Computed values

Sr2Ca3Zn2 (C2/m) was studied in DFT (r2SCAN), where its density of electronic states g(E) within roughly 0.2 eV on either side of the Fermi level equals 1.067 states/eV per atom.
A (110) film of Pd2AgSb (about 9 Å thick (on the ordered crystal's own axes), with Li for the outermost Ag) was studied in DFT (r2SCAN) (remark: doubtful), where its density of electronic states g(E) within roughly 0.2 eV on either side of the Fermi level equals 0.375 states/eV per atom.